{"formula": "MnNiCu2(100) surface", "sg": "I4/mmm, #139", "case": "7.0 Å film", "xc": "HSE06", "theoretical energy band gap [eV]": 0.0}
{"formula": "Hf6CuTe2", "case": "(10-10) film, about 13 Å thick (on the ordered crystal's own axes), with Ti for the outermost Hf", "xc": "HSE06", "remark": "doubtful: the cells may be in different spin or electronic states, so their differences needn't come from the stated change", "near-Fermi-level density of states (DOS, window half-width ≈ 0.2 eV) [states/eV per atom]": 0.390}
{"formula": "Pb3Sn2STe4", "sg": "R3m, #160", "xc": "r²SCAN", "cell parameter a [Å]": 4.492, "c [Å]": 55.64, "crystal density [g/cm³]": 7.182, "average nearest-neighbor distance [Å]": 3.088, "shortest interatomic distance d_min [Å]": 2.936}
{"formula": "Zr6Al2P", "sg": "P-62m, #189", "xc": "LDA", "near-Fermi-level density of states (DOS, window half-width ≈ 0.2 eV) [states/eV per atom]": 1.089}
{"formula": "CaWO4(100) surface", "sg": "I41/amd, #141", "case": "7.4 Å film", "xc": "HISS", "theoretical energy band gap [eV]": 7.0}
{"formula": "MgSc2Ni(110) surface", "sg": "P4/mmm, #123", "case": "9.0 Å film", "xc": "r²SCAN", "near-Fermi-level density of states (DOS, window half-width ≈ 0.2 eV) [states/eV per atom]": 0.901}
{"formula": "MgYGe(001) surface", "sg": "I4/mmm, #139", "case": "15.1 Å film", "xc": "HSE06", "remark": "doubtful: it includes the strain energy of another functional's geometry", "surface energy σ [J m-2]": 0.9}
{"formula": "Ru3PtAl4(11-20) surface", "sg": "R-3m, #166", "case": "4.2 Å film", "xc": "r²SCAN+SOC", "theoretical energy band gap [eV]": 0.0}
{"formula": "SrMn2Ge2", "sg": "I4/mmm", "case": "Al substituting for Ge, 1 in 10", "xc": "r²SCAN", "near-Fermi-level density of states (DOS, window half-width ≈ 0.4 eV) [states/eV per atom]": 0.400, "DOS spin polarization near EF [%]": 5.31, "total magnetization of the cell [μ_B]": 38.79, "largest local magnetic moment (spin contribution) [μ_B]": 4.019}
{"formula": "Sr2Ir4AlGe3", "sg": "P-4m2", "case": "neutral Ir vacancy (site 1 of 3), 30-atom cell, from the pure elements", "xc": "HSE06", "remark": "doubtful: it includes the strain energy of another functional's geometry", "ΔEf [eV]": 2.0}
{"formula": "Li4SnPbS4Se2", "sg": "Cm, #8", "xc": "r²SCAN", "heat of formation [eV per atom]": -1.0}
{"formula": "NbNiCuAl(110) surface", "sg": "F-43m, #216", "case": "10.6 Å film", "xc": "HSE06", "theoretical energy band gap [eV]": 0.0}
{"formula": "SrInP", "case": "(100) film, about 7 Å thick (on the ordered crystal's own axes)", "xc": "BEEF-vdW", "remark": "doubtful", "near-Fermi-level density of states (DOS, window half-width ≈ 0.2 eV) [states/eV per atom]": 0.415}
{"formula": "Fe7GaN2", "sg": "Fm-3m, #225", "case": "point defect S_N, 1 in 8", "xc": "GGA-PBEsol", "near-Fermi-level density of states (DOS, window half-width ≈ 0.4 eV) [states/eV per atom]": 1.041, "DOS spin polarization near EF [%]": -26.35, "total magnetization of the cell [μ_B]": 46.49, "largest local magnetic moment (spin contribution) [μ_B]": 2.851}
{"formula": "ZrSnSe4", "sg": "Cmc21, #36", "case": "sheet, 1 layer", "xc": "r²SCAN+D3(BJ)", "E_vac − E_VBM [eV]": 5.2}
{"formula": "NiAs-type MgTe", "sg": "P63/mmc, #194", "case": "point defect Ge_Te, 4.17% Ge", "xc": "r²SCAN", "total magnetization of the cell [μ_B]": 2}
{"formula": "Zn2SeTe", "sg": "Cm, #8", "xc": "r²SCAN", "cell parameter a [Å]": 15.45, "cell length b [Å]": 4.164, "c [Å]": 9.917}
{"formula": "NaCa3RuO6", "sg": "R-3c, #167", "case": "point defect Ir_Ru, 1 in 4", "xc": "vdW-DF2", "remark": "not the ground state; doubtful: the moment doesn't fit the electron count, so bands are partly filled on this k-mesh", "theoretical maximum gap around the Fermi energy [eV]": 0.268, "theoretical occupied-unoccupied gap [eV]": 0.000}
{"formula": "CaCoNiGe2", "sg": "I-4m2, #119", "xc": "r²SCAN", "total magnetic moment per atom [μ_B/atom]": 0.2}
{"formula": "Hf2IrSi2", "sg": "C2/m, #12", "case": "point defect Bi_Si, 1 in 12", "xc": "GGA-PBEsol", "energy of substitution [eV]": 4.0}
{"formula": "Mg2Ni3B", "sg": "R-3m, #166", "case": "point defect Al_Ni, 1 in 12", "xc": "LDA", "near-Fermi-level density of states (DOS, window half-width ≈ 0.4 eV) [states/eV per atom]": 0.415}
{"formula": "BaAgI3(001) surface", "sg": "C2/m, #12", "case": "20.3 Å film", "xc": "HSE06", "theoretical smallest valence-to-conduction band gap at the same k-point [eV]": 3.707}
{"formula": "Ga2Si2O7(010) surface", "sg": "P21/c, #14", "case": "4.7 Å film", "xc": "r²SCAN", "electron affinity [eV]": 4.6}
{"formula": "Sn2PtS6", "sg": "C2/m, #12", "xc": "HSE06@PBE", "theoretical energy band gap [eV]": 2.0}